First-principles data

[RPBE] Ag diffusion along the coincidence interface of Cu(111) with N-terminated TiN(111), matched at 4:3 surface cells, rotated by 30°, TiN strained by -2.4% and -2.4% (remark: the same calculation in r2SCAN missed its lab check; an idealized interface): activation energy for diffusion along [-101] (including any defect formation energy) = 0.64 eV, activation energy for diffusion along [1-21] (including any defect formation energy) = 0.64 eV, minimum activation energy over directions, referenced to bulk diffusion = -0.92 eV, Qgb − Qv + E_seg (minimum over directions, E_seg < 0 for segregation) = -0.99 eV
[r2SCAN+rVV10] β-Si3N4(0001) with 6.0 NH2 and 6.0 NH per nm², band of the N-H stretch of weakly hydrogen-bonded NH bonded to two Si (one mode per cell) at the reacting site after the step N-H* + HfCl4 → N-HfCl3* + HCl, 1.5 nm² cell (remark: such values missed their lab check in r2SCAN+rVV10; the product may have lower forms): harmonic vibrational frequency = 3493 cm-1, harmonic frequency ω of the deuterated analog (D for H) = 2553 cm-1
[DFT-r2SCAN] amorphous gallium zinc oxide with an atomic Ga:Zn ratio of 5:1, O atom (bonded to 2 Ga; to 2 Ga and 1 Zn without the defect; 1.55 Å from the defect) at interstitial H (charge +1; as a hydroxyl; nearest metals Ga at 2.3 Å, Ga at 2.5 Å, Zn at 2.6 Å, Ga at 2.6 Å and Zn at 3.1 Å) (remark: not checked against measurements; a learned potential made the glass; without the cell's charged background, about 0.2 eV higher per unit of positive charge; with the core hole its sign may differ): initial-state oxygen 1s core-electron binding energy minus its mean value in the film without defects = 0.00 eV, O 1s binding energy shift in the initial-state approximation, relative to the same atom without the defect = 0.10 eV
[DFT-r2SCAN] 2H-WSe2, defect pair of phosphorus on the selenium site and oxygen on the selenium site (P_{Se}–O_{Se}), 2H polytype, at the measured lattice, charge -1, C3v symmetry, local vibrational mode: the 4th highest of 5, 2-fold degenerate (remark: may lie within the host's longitudinal optical band): harmonic frequency = 326 cm-1
[HISS] hydrogen interstitial defect in amorphous In-Sn-Zn oxide of metal composition In:Sn:Zn = 1:1:1, sample #1, 150 atoms (remark: a learned potential made the glass; the activation energy is too high, to judge by measurements on In-Ga-Zn oxides): migration energy for long-range transport measured from the global-minimum site, charge state +1 = 1.85 eV
[PBEsol on HSE06 geometries] rutile TiO2, defect pair of fluorine on the oxygen site and fluorine on the oxygen site (F_{O}–F_{O}), charge +1, spin 1/2, about C1 symmetry, nucleus: Ti with 6 O at 1.86 to 2.03 Å, 2.87 Å from the atom with the most spin (remark: this charge is never the stable one): ∫(ρ↑ − ρ↓) dV over the atom's Voronoi cell = 0.111 electrons
[DFT-HSE06] near-interfacial C_Si defect with H incorporated in Si4O5N2-on-Si(001), 3.5 Å deep in Si, measured from interface 1 (remark: one site in one model; shallow levels aren't counted): q(EF = E_VBM), Si = 1 e, thermodynamically stable charge state for EF at the Si CBM = -1 e
[optB88-vdW//rev-vdW-DF2] reaction RhCl(CO)2* + H* → Rh(CO)2* + HCl* on Si-terminated MnP-type RhSi(011) (axes b < a < c) precovered with 12.6 H per nm², periodic surface cell of 1.58 square nanometres (remark: the same calculation in rev-vdW-DF2 missed its lab check on clean surfaces' barriers; the layer rearranges into a higher form than its reference, and a lower one may exist; it may split as it lands): activation energy Ea (reference: reactants adsorbed separately) = 1.31 eV
[transition-state theory with Eckart tunneling on PBE0-D3(BJ)//ωB97X-D3(BJ)] gas-phase reaction of Rh(hfac)(CO)2 with CH3OH to give RhH(CH3O)(hfac)(CO)2, hfac: hexafluoroacetylacetonate (remark: the same calculation in ωB97M-V missed its lab check on rates; may be far slower at low pressure): log10(k∞/cm³ molecule⁻¹ s⁻¹) at 100 °C = -38.5, log10(k∞/cm³ molecule⁻¹ s⁻¹) at 200 °C = -33.5, log10(k∞/cm³ molecule⁻¹ s⁻¹) at 300 °C = -30.1, log10(k∞/cm³ molecule⁻¹ s⁻¹) at 400 °C = -27.7
[HSE06 on r2SCAN+rVV10 geometries] planar-constrained hexagonal h-GaN with 8.33% of the cations replaced by Be and 8.33% by Zr, unstressed, disorder represented by a single Ga40Be4Zr4N48 quasirandom cell (remark: this method missed its lab check): computed band gap (counting any defect levels) = 2.66 eV
[r2SCAN+rVV10] F-terminated amorphous Al2O3 (7.2 F nm⁻²), surface Al atom (bonded to 3 O and F, and to F of the adsorbate; 3.2 Å below the adsorbate-free surface's top heavy atom) beside reacted F2 (split into 2 × F (on Al)), coverage = 0.90/nm2 (remark: one small patch, and a learned potential made the glass; the surface is metastable, as it has a lower form; other products may be lower): shortest Al–O bond length = 1.70 Å, longest Al–O bond = 1.86 Å, interatomic distance between bonded Al and F atoms = 1.75 Å, d(Al–F_ads) = 1.78 Å
[r2SCAN+rVV10//rev-vdW-DF2] reaction SiH3N(CH3)2* → SiH2N(CH3)2* + H* on Si-terminated IrSi(011) (axes b < a < c) precovered with 5.1 F per nm², periodic surface cell of 1.57 square nanometres (remark: the same calculation in rev-vdW-DF2 missed its lab check on clean surfaces' barriers; only an estimate, as no saddle converged; the clean surface's value is doubtful): change in apparent activation energy relative to the clean surface, both measured from the gas phase = 0.53 eV
[HSE06 on r2SCAN geometries] amorphous indium gallium oxide with an atomic In:Ga ratio of 1:5, In atom (bonded to 5 O; to 4 O without the defect; 3.99 Å from the defect) at interstitial H (charge -1; as H on metal; nearest metals Ga at 1.7 Å, In at 1.8 Å, Ga at 2.3 Å, In at 2.8 Å and Ga at 3.6 Å) (remark: such values missed their lab check, which had only other elements; a learned potential made the glass; usually not the lowest form at this charge): C_Q (e²qQ/h) of ¹¹⁵In = 265 MHz
[harmonic transition-state theory on RPBE//rev-vdW-DF2] reaction Rh(EtCp)(cod)* → Rh(cod)* + (EtCp)* on Rh(211) precovered with 7.3 CO per nm², 1.78 nm² cell, cod: 1,5-cyclooctadiene (remark: may be too fast, as any rise to the separated fragments isn't counted): log₁₀ of the reaction probability per gas-surface collision at 300 °C, without blocking by the layer = -35.3
[RPBE//rev-vdW-DF2] splitting of surface-bound Rh(CH2CHCH2)(CO)2 into surface-bound Rh(CH2CHCH)(CO)2 and H on the Al/Rh-terminated (110) face of RhAl already carrying 2.0 CH2CHCH2 adsorbates per square nanometer, periodic surface cell of 1.01 square nanometres: energy barrier for the surface reaction from the adsorbed initial state = 1.05 eV, transition-state energy relative to the gas-phase reactant = 0.34 eV, change in apparent activation energy relative to the clean surface, both measured from the gas phase = 0.46 eV
[PBEsol on HSE06 geometries] rutile SnO2, defect pair of indium on the tin site and aluminum on the tin site (In_{Sn}–Al_{Sn}), charge -1, spin 1/2, about Cs symmetry, nucleus: Sn with 6 O at 2.06 to 2.10 Å, 3.56 Å from the atom with the most spin: ∫(ρ↑ − ρ↓) dV over the atom's Voronoi cell = -0.001 electrons